Computed values

Q: What does r2SCAN give for Y3Mn2Ru4 [P-1]?
A: The Bader partial charge averaged over Y sites is 1.55 e, the Bader partial charge averaged over Mn sites is 0.04 e and the Bader partial charge averaged over Ru sites is -1.18 e.

Task: estimate the r2SCAN result for BaPt2Al2 [P21/c].
Answer: Bader partial charge averaged over Ba sites 1.34 e, Bader partial charge averaged over Pt sites -2.48 e and Bader partial charge averaged over Al sites 1.81 e

Q: What does r2SCAN+rVV10 give for Fr2EuH4 [I4/mmm]?
A: The Bader partial charge averaged over Fr sites is 0.75 e, the Bader partial charge averaged over Eu sites is 1.47 e and the Bader partial charge averaged over H sites is -0.74 e.

Q: What does r2SCAN give for NaCa₂OsO₆ [P2₁/c, monoclinic]?
A: The Bader partial charge averaged over Na sites is 0.87 e, the Bader partial charge averaged over Ca sites is 1.62 e, the Bader partial charge averaged over Os sites is 2.76 e and the Bader partial charge averaged over O sites is -1.14 e.

Task: estimate the r2SCAN result for SrIrPtAl₂ [P4/nmm, tetragonal].
Answer: Bader partial charge averaged over Sr sites 1.41 e, Bader partial charge averaged over Ir sites -2.14 e, Bader partial charge averaged over Pt sites -3.00 e and Bader partial charge averaged over Al sites 1.87 e

Task: estimate the r2SCAN result for SrNi₂In₅ [Immm, orthorhombic].
Answer: Bader partial charge averaged over Sr sites 1.40 e, Bader partial charge averaged over Ni sites -0.64 e and Bader partial charge averaged over In sites -0.02 e

Q: What does r2SCAN give for PdPt₇Si₂ [I4/mmm, tetragonal]?
A: The Bader partial charge averaged over Pd sites is 0.17 e, the Bader partial charge averaged over Pt sites is -0.53 e and the Bader partial charge averaged over Si sites is 1.77 e.

Q: What does r2SCAN give for MgZr(BO3)2 [R-3]?
A: The Bader partial charge averaged over Mg sites is 1.78 e, the Bader partial charge averaged over Zr sites is 2.77 e, the Bader partial charge averaged over B sites is 2.42 e and the Bader partial charge averaged over O sites is -1.57 e.